{"formula": "amorphous ZrO2-Ta2O5-HfO2 (molar ratio 70.5:13.6:15.9)", "xc": "r2SCAN+rVV10", "remark": "a learned potential made the glass", "phonon heat capacity Cv(500 K) in the harmonic approximation [J/g·K]": 0.435, "phonon heat capacity Cv(600 K) in the harmonic approximation [J/g·K]": 0.450}
{"formula": "amorphous HfO0.94N0.71", "xc": "r2SCAN+rVV10", "remark": "a learned potential made the glass", "phonon heat capacity Cv(500 K) in the harmonic approximation [J/g·K]": 0.289, "phonon heat capacity Cv(600 K) in the harmonic approximation [J/g·K]": 0.299}
{"formula": "amorphous Se40Ge37As23", "xc": "r2SCAN+rVV10", "remark": "a learned potential made the glass", "phonon heat capacity Cv(100 K) in the harmonic approximation [J/g·K]": 0.222, "phonon heat capacity Cv(150 K) in the harmonic approximation [J/g·K]": 0.269, "phonon heat capacity Cv(200 K) in the harmonic approximation [J/g·K]": 0.292, "phonon heat capacity Cv(250 K) in the harmonic approximation [J/g·K]": 0.305, "phonon heat capacity Cv(300 K) in the harmonic approximation [J/g·K]": 0.312, "phonon heat capacity Cv(400 K) in the harmonic approximation [J/g·K]": 0.319}
{"formula": "amorphous Si0.76La0.24O1.41N0.31", "xc": "r2SCAN+rVV10", "remark": "a learned potential made the glass", "phonon heat capacity Cv(100 K) in the harmonic approximation [J/g·K]": 0.204, "phonon heat capacity Cv(150 K) in the harmonic approximation [J/g·K]": 0.310, "phonon heat capacity Cv(200 K) in the harmonic approximation [J/g·K]": 0.397, "phonon heat capacity Cv(250 K) in the harmonic approximation [J/g·K]": 0.469, "phonon heat capacity Cv(300 K) in the harmonic approximation [J/g·K]": 0.528, "phonon heat capacity Cv(400 K) in the harmonic approximation [J/g·K]": 0.617}
{"formula": "amorphous TiO2-Ta2O5-ZnO (molar ratio 78.5:7.5:14)", "xc": "r2SCAN+rVV10", "remark": "a learned potential made the glass", "phonon heat capacity Cv(100 K) in the harmonic approximation [J/g·K]": 0.205, "phonon heat capacity Cv(150 K) in the harmonic approximation [J/g·K]": 0.324, "phonon heat capacity Cv(200 K) in the harmonic approximation [J/g·K]": 0.418, "phonon heat capacity Cv(250 K) in the harmonic approximation [J/g·K]": 0.489, "phonon heat capacity Cv(300 K) in the harmonic approximation [J/g·K]": 0.541, "phonon heat capacity Cv(400 K) in the harmonic approximation [J/g·K]": 0.609}
{"formula": "amorphous In76Si13Sn6W5 oxide", "xc": "r2SCAN+rVV10", "remark": "a learned potential made the glass", "phonon heat capacity Cv(500 K) in the harmonic approximation [J/g·K]": 0.442, "phonon heat capacity Cv(600 K) in the harmonic approximation [J/g·K]": 0.457}
{"formula": "amorphous Se70As17Sb13", "xc": "r2SCAN+rVV10", "remark": "a learned potential made the glass", "phonon heat capacity Cv(100 K) in the harmonic approximation [J/g·K]": 0.218, "phonon heat capacity Cv(150 K) in the harmonic approximation [J/g·K]": 0.254, "phonon heat capacity Cv(200 K) in the harmonic approximation [J/g·K]": 0.271, "phonon heat capacity Cv(250 K) in the harmonic approximation [J/g·K]": 0.280, "phonon heat capacity Cv(300 K) in the harmonic approximation [J/g·K]": 0.285, "phonon heat capacity Cv(400 K) in the harmonic approximation [J/g·K]": 0.290}
{"formula": "amorphous Bi2O3-Al2O3-GeO2 (molar ratio 57:29.9:13.1)", "xc": "r2SCAN+rVV10", "remark": "a learned potential made the glass", "phonon heat capacity Cv(100 K) in the harmonic approximation [J/g·K]": 0.145, "phonon heat capacity Cv(150 K) in the harmonic approximation [J/g·K]": 0.199, "phonon heat capacity Cv(200 K) in the harmonic approximation [J/g·K]": 0.240, "phonon heat capacity Cv(250 K) in the harmonic approximation [J/g·K]": 0.272, "phonon heat capacity Cv(300 K) in the harmonic approximation [J/g·K]": 0.295, "phonon heat capacity Cv(400 K) in the harmonic approximation [J/g·K]": 0.325}
{"formula": "amorphous B2O3-CaO-SiO2-Al2O3 (molar ratio 42.5:26.9:23.9:6.7)", "xc": "r2SCAN+rVV10", "remark": "a learned potential made the glass", "phonon heat capacity Cv(500 K) in the harmonic approximation [J/g·K]": 1.07, "phonon heat capacity Cv(600 K) in the harmonic approximation [J/g·K]": 1.14}
{"formula": "amorphous B2O3-Y2O3 (molar ratio 68:32)", "xc": "r2SCAN+rVV10", "remark": "a learned potential made the glass", "phonon heat capacity Cv(500 K) in the harmonic approximation [J/g·K]": 0.801, "phonon heat capacity Cv(600 K) in the harmonic approximation [J/g·K]": 0.855}
{"formula": "amorphous Si0.53Mg0.47O0.75N0.52", "xc": "r2SCAN+rVV10", "remark": "a learned potential made the glass", "phonon heat capacity Cv(500 K) in the harmonic approximation [J/g·K]": 1.02, "phonon heat capacity Cv(600 K) in the harmonic approximation [J/g·K]": 1.07}
{"formula": "amorphous Te53Si25Ge22", "xc": "r2SCAN+rVV10", "remark": "a learned potential made the glass", "phonon heat capacity Cv(100 K) in the harmonic approximation [J/g·K]": 0.185, "phonon heat capacity Cv(150 K) in the harmonic approximation [J/g·K]": 0.219, "phonon heat capacity Cv(200 K) in the harmonic approximation [J/g·K]": 0.238, "phonon heat capacity Cv(250 K) in the harmonic approximation [J/g·K]": 0.249, "phonon heat capacity Cv(300 K) in the harmonic approximation [J/g·K]": 0.256, "phonon heat capacity Cv(400 K) in the harmonic approximation [J/g·K]": 0.264}
{"formula": "amorphous SnO2-Ga2O3-Al2O3-ZnO (molar ratio 57.3:24.7:8.7:9.3)", "xc": "r2SCAN+rVV10", "remark": "a learned potential made the glass", "phonon heat capacity Cv(100 K) in the harmonic approximation [J/g·K]": 0.177, "phonon heat capacity Cv(150 K) in the harmonic approximation [J/g·K]": 0.269, "phonon heat capacity Cv(200 K) in the harmonic approximation [J/g·K]": 0.342, "phonon heat capacity Cv(250 K) in the harmonic approximation [J/g·K]": 0.399, "phonon heat capacity Cv(300 K) in the harmonic approximation [J/g·K]": 0.441, "phonon heat capacity Cv(400 K) in the harmonic approximation [J/g·K]": 0.496}
{"formula": "amorphous ZrO2-HfO2-La2O3-SiO2 (molar ratio 59.9:24.6:7:8.6)", "xc": "r2SCAN+rVV10", "remark": "a learned potential made the glass", "phonon heat capacity Cv(100 K) in the harmonic approximation [J/g·K]": 0.158, "phonon heat capacity Cv(150 K) in the harmonic approximation [J/g·K]": 0.241, "phonon heat capacity Cv(200 K) in the harmonic approximation [J/g·K]": 0.304, "phonon heat capacity Cv(250 K) in the harmonic approximation [J/g·K]": 0.351, "phonon heat capacity Cv(300 K) in the harmonic approximation [J/g·K]": 0.386, "phonon heat capacity Cv(400 K) in the harmonic approximation [J/g·K]": 0.430}
{"formula": "amorphous Hf0.79Zr0.21O1.8N0.14", "xc": "r2SCAN+rVV10", "remark": "a learned potential made the glass", "phonon heat capacity Cv(500 K) in the harmonic approximation [J/g·K]": 0.343, "phonon heat capacity Cv(600 K) in the harmonic approximation [J/g·K]": 0.354}
{"formula": "amorphous Co66Ta17B11Ga6", "xc": "r²SCAN", "remark": "a learned potential made the glass", "phonon heat capacity Cv(500 K) in the harmonic approximation [J/g·K]": 0.319, "phonon heat capacity Cv(600 K) in the harmonic approximation [J/g·K]": 0.323}
{"formula": "amorphous Fe55Si45", "xc": "r²SCAN", "remark": "a learned potential made the glass; some cells are partly ordered", "phonon heat capacity Cv(100 K) in the harmonic approximation [J/g·K]": 0.248, "phonon heat capacity Cv(150 K) in the harmonic approximation [J/g·K]": 0.366, "phonon heat capacity Cv(200 K) in the harmonic approximation [J/g·K]": 0.436, "phonon heat capacity Cv(250 K) in the harmonic approximation [J/g·K]": 0.478, "phonon heat capacity Cv(300 K) in the harmonic approximation [J/g·K]": 0.504, "phonon heat capacity Cv(400 K) in the harmonic approximation [J/g·K]": 0.533}
{"formula": "amorphous Ge25Sb25Se50", "xc": "r2SCAN+rVV10", "remark": "a learned potential made the glass", "phonon heat capacity Cv(500 K) in the harmonic approximation [J/g·K]": 0.279, "phonon heat capacity Cv(600 K) in the harmonic approximation [J/g·K]": 0.280}
{"formula": "amorphous HfO2-WO3 (molar ratio 60:40)", "xc": "r2SCAN+rVV10", "remark": "a learned potential made the glass; the cells have voids", "phonon heat capacity Cv(500 K) in the harmonic approximation [J/g·K]": 0.340, "phonon heat capacity Cv(600 K) in the harmonic approximation [J/g·K]": 0.352}
{"formula": "amorphous Fe74B15Nb11", "xc": "r²SCAN", "remark": "a learned potential made the glass", "phonon heat capacity Cv(100 K) in the harmonic approximation [J/g·K]": 0.224, "phonon heat capacity Cv(150 K) in the harmonic approximation [J/g·K]": 0.311, "phonon heat capacity Cv(200 K) in the harmonic approximation [J/g·K]": 0.362, "phonon heat capacity Cv(250 K) in the harmonic approximation [J/g·K]": 0.393, "phonon heat capacity Cv(300 K) in the harmonic approximation [J/g·K]": 0.412, "phonon heat capacity Cv(400 K) in the harmonic approximation [J/g·K]": 0.435}
{"formula": "amorphous Te69Sb16Se15", "xc": "r2SCAN+rVV10", "remark": "a learned potential made the glass", "phonon heat capacity Cv(100 K) in the harmonic approximation [J/g·K]": 0.176, "phonon heat capacity Cv(150 K) in the harmonic approximation [J/g·K]": 0.192, "phonon heat capacity Cv(200 K) in the harmonic approximation [J/g·K]": 0.199, "phonon heat capacity Cv(250 K) in the harmonic approximation [J/g·K]": 0.202, "phonon heat capacity Cv(300 K) in the harmonic approximation [J/g·K]": 0.204, "phonon heat capacity Cv(400 K) in the harmonic approximation [J/g·K]": 0.206}
{"formula": "amorphous SiO2-P2O5-B2O3 (molar ratio 66.7:17.3:16)", "xc": "r2SCAN+rVV10", "remark": "a learned potential made the glass; the cells have voids", "phonon heat capacity Cv(100 K) in the harmonic approximation [J/g·K]": 0.277, "phonon heat capacity Cv(150 K) in the harmonic approximation [J/g·K]": 0.424, "phonon heat capacity Cv(200 K) in the harmonic approximation [J/g·K]": 0.552, "phonon heat capacity Cv(250 K) in the harmonic approximation [J/g·K]": 0.661, "phonon heat capacity Cv(300 K) in the harmonic approximation [J/g·K]": 0.754, "phonon heat capacity Cv(400 K) in the harmonic approximation [J/g·K]": 0.900}
{"formula": "amorphous ZrO2-doped SiO2 (9 mol% ZrO2)", "xc": "r2SCAN+rVV10", "remark": "a learned potential made the glass; the cells have voids", "phonon heat capacity Cv(500 K) in the harmonic approximation [J/g·K]": 0.897, "phonon heat capacity Cv(600 K) in the harmonic approximation [J/g·K]": 0.955}
{"formula": "amorphous Ge47Se28Te25", "xc": "r2SCAN+rVV10", "remark": "a learned potential made the glass", "phonon heat capacity Cv(100 K) in the harmonic approximation [J/g·K]": 0.211, "phonon heat capacity Cv(150 K) in the harmonic approximation [J/g·K]": 0.244, "phonon heat capacity Cv(200 K) in the harmonic approximation [J/g·K]": 0.260, "phonon heat capacity Cv(250 K) in the harmonic approximation [J/g·K]": 0.267, "phonon heat capacity Cv(300 K) in the harmonic approximation [J/g·K]": 0.272, "phonon heat capacity Cv(400 K) in the harmonic approximation [J/g·K]": 0.277}